Calculated properties

Calculations on gaseous MoCp(OH)2⁺ (singlet, cation of: (cyclopentadienyl)dihydroxomolybdenum) with ωB97M-V//ωB97X-D3(BJ) (remark: a ground state's spin is unsure) yield an electronic energy of the triplet relative to the singlet of 0.20 eV.
Calculations on H2 on the bare tungsten (110) surface (coverage 0.88 per nm², reacted: split into 2 × H (on W), 1 H-H bond opened) with rev-vdW-DF2 (remark: the same calculation in r2SCAN+rVV10 missed its lab check; other products may be lower) yield a reactive adsorption energy from the gas (negative if exothermic) of -1.40 eV.
With rev-vdW-DF2, we obtain for SiHCl3(ads) on TiSi2(111) (C54 phase, Si termination) with a precoverage of 8.8 Si/nm² (surface cell area 1.36 nm²) a longest Cl-Si bond length within the adsorbate of 2.05 Å and a Si-H bond length within the adsorbate of 1.48 Å.
Calculations on CH3CH2C(O)CHCCHCH adsorbed on Ir(211) with RPBE//rev-vdW-DF2 (remark: the same calculation in rev-vdW-DF2 missed its lab check) yield a formation energy (against CH4(g), H2O(g) and H2(g)) of 7.79 eV.
Calculations on dissociative electron attachment to gas-phase TiCl(OH)3 yielding Cl⁻ and Ti(OH)3 with B2GP-PLYP-D3(BJ)//ωB97X-D3(BJ) (remark: not checked against measurements) yield a thermochemical threshold energy at 0 K of 0.75 eV.
With PBEsol, we obtain for interstitial H in a stack of orthorhombic Hf0.5Zr0.5O2 between W(001) electrodes with 6.0 more O per nm² (in the electrode's outer plane at interface 1, 7.5×10¹³ per cm²) (remark: one site in one model) a Bader charge of the H atom of -0.41 e.
With r²SCAN, we obtain for an O atom (bonded to 1 In and 3 Zn; 2.96 Å from the defect) at an O vacancy holding one H (charge -1; as H on metal; the missing O was bonded to 2 In and 2 Zn; nearest metals Zn at 1.8 Å, In at 2.0 Å, Zn at 2.3 Å, In at 2.7 Å and In at 3.7 Å) in amorphous In-Ga-Zn oxide (In:Ga:Zn = 5:1:6) (remark: such values missed their lab check; a learned potential made the glass; it may ionize in a larger cell; metals trap two of the electrons, and in HSE06 such forms are almost never as stable as charge +1; the sign means little, as η is near 1) a quadrupole coupling C_Q of ¹⁷O of -2.36 MHz and a field-gradient asymmetry η of 0.94.
With r²SCAN+rVV10, we obtain for the reaction C4H9S* → C4H8 + S* + H* at a full inhibitor layer of butanethiol (bound by BuSH + OH* → C4H9S* + H2O; 3.1 per nm²) on amorphous Ta2O5 with 4.7 OH per nm² (1.27 nm² cell) (remark: this method missed its lab check on layers' densities and losses; one patch of a glass that a learned potential made; the slab has a lower form) an activation barrier of 1.94 eV, a reaction energy (to the adsorbed products) of 1.45 eV, a reaction energy (to the separated products) of 1.96 eV and a desorption energy of the gaseous product of 0.51 eV.
Calculations on the gas-phase protolysis WH2Cp2 + HI → WHCp2I + H2 with transition-state theory with Eckart tunneling on r²SCAN-D4//ωB97X-D3(BJ) (remark: the same calculation in ωB97M-V missed its lab check on rates) yield a log10 of the rate constant in cm³ molecule⁻¹ s⁻¹ (100 °C, high-pressure limit) of -24.3, a log10 of the rate constant in cm³ molecule⁻¹ s⁻¹ (200 °C, high-pressure limit) of -21.9, a log10 of the rate constant in cm³ molecule⁻¹ s⁻¹ (300 °C, high-pressure limit) of -20.3 and a log10 of the rate constant in cm³ molecule⁻¹ s⁻¹ (400 °C, high-pressure limit) of -19.1.
Calculations on Hf(NO3)4 adsorbed on hydroxylated m-ZrO2(-111) surface (4.5 bridging OH/nm²) (1.33 nm² supercell) with r²SCAN+rVV10 (remark: not checked against measurements; includes a rearrangement of the surface; the adsorbed molecule has a nearly broken bond) yield a molecular adsorption energy (negative if bound) of -3.73 eV.
Calculations on an S atom (bonded to H and C, and to Ti of the surface) of intact adsorbed PhSH on clean TiN(100) slab (adsorbed at a surface density of 0.86 × 10¹⁴ per cm²) with r²SCAN ΔSCF on r²SCAN+rVV10 geometries (remark: not checked against measurements) yield a core-level S 2p3/2 binding-energy shift (relative to S bonded to H and C in gaseous PhSH, after adding the adsorbate-free surface's work function) of -2.16 eV, an initial-state part of the S 2p3/2 shift (relative to S bonded to H and C in gaseous PhSH, after adding the adsorbate-free surface's work function) of 0.80 eV and a final-state (screening) part of the S 2p3/2 shift (relative to S bonded to H and C in gaseous PhSH, after adding the adsorbate-free surface's work function) of -2.96 eV.
With r²SCAN molecular dynamics, we obtain for a knocked-on gallium atom in hexagonal GaN (gallium mononitride) (space group P6_3mc, No. 186) (wurtzite, coordinated by 4 N, 192-atom supercell at 0 K, recoil away from a neighbor about 3° off their bond axis, 67° from the direction to a bonded neighbor, 72° from the c axis, impact parameter 1.3 Å with the Ga atom 4.3 Å ahead) a greatest kinetic energy of any other atom (after a recoil of 11.9 eV) of 2.9 eV, a greatest kinetic energy of any other atom (after a recoil of 14.3 eV) of 3.0 eV, a greatest kinetic energy of any other atom (after a recoil of 17.2 eV) of 2.2 eV, a greatest kinetic energy of any other atom (after a recoil of 20.6 eV) of 3.9 eV, a greatest kinetic energy of any other atom (after a recoil of 22.6 eV) of 2.6 eV and a greatest kinetic energy of any other atom (after a recoil of 24.8 eV) of 3.5 eV.
Calculations on gaseous CoCl2(NH3)⁻ (in loosely held pieces, anion of: amminedichlorocobalt) with ωB97M-V//ωB97X-D3(BJ) yield a ground-state spin multiplicity of 3.
With LAK on r²SCAN geometries, we obtain for an O atom (bonded to 2 In and 1 Ga; 2.74 Å from the defect) at interstitial H (charge -1; as H on metal; nearest metals Ga at 1.6 Å, Ga at 2.5 Å, Ga at 2.5 Å, In at 2.9 Å and Ga at 3.2 Å) in amorphous In-Ga oxide (In:Ga = 1:1) (remark: such values missed their lab check; a learned potential made the glass; usually not the lowest form at this charge) a quadrupole coupling C_Q of ¹⁷O of 4.33 MHz.
With harmonic transition-state theory on r²SCAN+rVV10//rev-vdW-DF2, we obtain for the loss of one H atom from adsorbed HCN to the Al/Sc-terminated Al3Sc(111) surface, leaving CN* and H* (remark: the same calculation in rev-vdW-DF2 missed its lab check on barriers; the surface itself rearranges) a log10 of the backward rate constant in s⁻¹ (300 °C, per site at unit coverages) of 2.3.
With RPA+rSE@PBEsol//r²SCAN+rVV10, we obtain for MeNH2 adsorbed on Si(100)-(2×1), with one H on each dimer atom (associative (non-dissociative) adsorption at 0.85 nm⁻²) (remark: not checked against measurements) an adsorption energy (negative if bound) of -0.31 eV.
With PBEsol + Boltzmann transport, we obtain for the bare, flat (210) face of bcc molybdenum (single primitive cell in the surface plane, no lateral supercell) (remark: the same calculation in r2SCAN missed its lab check) a diffuseness 1 - p of electron scattering (share of drift momentum lost, 0 if specular) of 0.759, an added resistivity times thickness per surface of a thick film (averaged over current directions) of 8.70 μΩ cm nm, an added resistivity times thickness per surface of a thick film (current along [001]) of 8.20 μΩ cm nm, an added resistivity times thickness per surface of a thick film (current along [1-20]) of 9.20 μΩ cm nm, a diffuseness 1 - p of electron scattering (share of drift momentum lost, 0 if specular) (before relaxation) of 0.703 and an added resistivity times thickness per surface of a thick film (if it were fully diffuse) of 11.46 μΩ cm nm.
Calculations on CH2OH* → CH2* + OH* on Co(0001) with rev-vdW-DF2 (remark: this method missed its lab check) yield an activation barrier from the adsorbed reactant of 0.52 eV.
With transition-state theory with Eckart tunneling on ωB97M-V//ωB97X-D3(BJ), we obtain for gas-phase Si2H6 activation by Ir(CH2CHCH2)(CO)3 through oxidative addition to yield Ir(CH2CHCH2)(SiH3)2(CO)3 (remark: this method missed its lab check on rates; part of the path wasn't followed, so the barrier may be higher; may be far slower at low pressure) a log10 of the rate constant in cm³ molecule⁻¹ s⁻¹ (100 °C, high-pressure limit) of -24.4, a log10 of the rate constant in cm³ molecule⁻¹ s⁻¹ (200 °C, high-pressure limit) of -22.3, a log10 of the rate constant in cm³ molecule⁻¹ s⁻¹ (300 °C, high-pressure limit) of -20.9 and a log10 of the rate constant in cm³ molecule⁻¹ s⁻¹ (400 °C, high-pressure limit) of -19.9.
With r²SCAN, we obtain for an O atom (bonded to 2 In, 1 Ga and 1 Zn; 3.57 Å from the defect) at an O vacancy holding two H (charge +2; as one H on metal and a hydroxyl; the missing O was bonded to 1 In, 1 Ga and 2 Zn; nearest metals Ga at 1.8 Å, Zn at 2.1 Å, In at 2.3 Å, Zn at 2.5 Å and Zn at 3.3 Å) in a-InGaZnO4 (cooling rate 270 K/ps) (remark: such values missed their lab check; a learned potential made the glass) a quadrupole coupling C_Q of ¹⁷O of 2.42 MHz and a field-gradient asymmetry η of 0.76.
With harmonic transition-state theory on RPBE//rev-vdW-DF2, we obtain for the reaction Ru(tmm)(CO)3* → Ru(CH2C(CH)CH2)(CO)3* + H* on Ru(0001) precovered with 7.5 NH per nm² (1.59 nm² cell, tmm: trimethylenemethane) (remark: may be too fast, as any rise to the separated fragments isn't counted; the reactant is unbound in this method, so this means little) a log10 of the forward rate constant in s⁻¹ (200 °C) of 8.6, a log10 of the forward rate constant in s⁻¹ (300 °C) of 9.4 and a log10 of the forward rate constant in s⁻¹ (400 °C) of 10.0.
Calculations on interstitial Zn in monoclinic HfZrO4 (hafnium zirconate) (space group P2_1, No. 4) (alloy with ordered site occupancies) with r²SCAN yield a Bader charge of the Zn atom (defect charge +2) of 1.23 e and a Bader charge of the Zn atom (defect charge 0) of 0.45 e.
With r²SCAN-D4//ωB97X-D3(BJ), we obtain for the gas-phase electron-impact dissociative ionization CFClI + e⁻ → Cl⁺ + CFI + 2e⁻ (remark: not checked against measurements) a thermochemical threshold energy at 0 K of 15.95 eV.
With HSE06 on r²SCAN geometries, we obtain for an In atom (with a share of the trapped electrons; neighbours O at 2.08, 2.13 and 2.26 Å; nearest metal Ga at 2.59 Å; 3.59 Å from the defect) at interstitial H (charge -1; as a hydroxyl; nearest metals In at 2.6 Å, In at 2.7 Å, Ga at 2.9 Å, Ga at 3.0 Å and Ga at 3.2 Å) in amorphous InGaO_x (In/Ga = 1/2) (remark: such values missed their lab check, which had only other elements; a learned potential made the glass; metals trap two of the electrons, and in HSE06 such forms are almost never as stable as charge +1; includes a lasting rearrangement of the glass) a quadrupole coupling C_Q of ¹¹⁵In of -453 MHz and a field-gradient asymmetry η of 0.37.
With ωB97M-V/SMD//B3LYP-D4 with no outer waters, we obtain for [Ca(C2O4)(H2O)6]⁰(aq) (dodecahedral, singlet, ligand bound by 2 carboxyl O; ligand, in any protonation state: oxalate) a HOMO energy of -9.367 eV, a LUMO energy (may be a diffuse state) of 0.466 eV, a continuum solvation energy of -399.2 kJ/mol and a dipole moment of 31.91 D.
With r²SCAN+rVV10, we obtain for a rutile TiO2 supercell of 16 formula units with 3 Ti replaced by Ga and another 1 Ga added interstitially (energetically most favorable arrangement found, stress-free (P1), referred to the ideal rutile cell with a ≤ b) (remark: this method missed its lab check; the rutile cell can't hold a distortion that may lower it; undoped rutile TiO2 comes out much too soft) a soft-mode frequency along a of 223 cm-1, a soft-mode frequency along b of 198 cm-1, a soft-mode frequency along c of 265 cm-1, a soft-mode share of the ionic permittivity along a of 0.30, a soft-mode share of the ionic permittivity along b of 0.16 and a soft-mode share of the ionic permittivity along c of 0.19.
Calculations on the ligand transfer O* + Hacac → O-H* + acac*, which hands acac to a top Al atom (originally bonded to 3 O) on clean surface of amorphous Al2O3 (1.11 nm² surface cell) with rev-vdW-DF2//r²SCAN+rVV10 (remark: not checked against measurements; one patch of a glass that a learned potential made) yield an adsorption energy before reaction (negative if bound) of -1.75 eV, a reaction energy (from the separated reactants to the product) of -2.48 eV and a reaction energy (from the separated reactants to the product, in the surface's lowest form found) of -2.98 eV.
With optB88-vdW//r²SCAN+rVV10, we obtain for MoO2Cl2 adsorbed on a full inhibitor layer of (dimethylamino)trimethylsilane (bound by SiMe3(NMe2) → SiC5H14N* + ½ H2; 1.8 per nm²) on clean Pt(111) (1.67 nm² supercell) (remark: not checked against measurements) a molecular adsorption energy (negative if bound) of -0.73 eV.
With ωB97M-V//ωB97X-D3(BJ), we obtain for the gas-phase dissociation SnFI2⁺ → SnI2 + F⁺ (remark: not checked against measurements) a dissociation energy at 0 K of 12.40 eV.
With a collision-limit estimate on PBE0-D3(BJ), we obtain for the gas-phase reaction AlF3(PH3) → AlF3 + PH3 (remark: not checked against measurements) a log10 of an upper bound on the high-pressure rate constant in s⁻¹ (200 °C) of 7.1, a log10 of an upper bound on the high-pressure rate constant in s⁻¹ (300 °C) of 8.8 and a log10 of an upper bound on the high-pressure rate constant in s⁻¹ (400 °C) of 10.0.
With PBEsol ΔSCF on r²SCAN+rVV10 geometries, we obtain for a C atom (in C7H6O; bonded to H and 2 C; one of 5 alike) of reacted benzaldehyde (inserted into a surface Si-O bond) on amorphous SiO2 with 4.1 OH groups/nm² (adsorbed at a surface density of 0.69 × 10¹⁴ per cm²) (remark: its lab check passed, but had no case like this; one small patch, and a learned potential made the glass; the surface is metastable, as it has a lower form; other products may be lower) a core-level C 1s binding energy (from the vacuum level of the adsorbate-free surface, calibrated to one measured line) of 290.19 eV.
Calculations on an O atom (bonded to 2 In and 1 Ga at 1.87 to 2.19 Å) in amorphous In-Ga-Zn oxide (In:Ga:Zn = 4:2:3) (defect-free, quenched sample 1) with HSE06 on r²SCAN geometries (remark: such values missed their lab check; a learned potential made the glass) yield a quadrupole coupling C_Q of ¹⁷O of 4.68 MHz.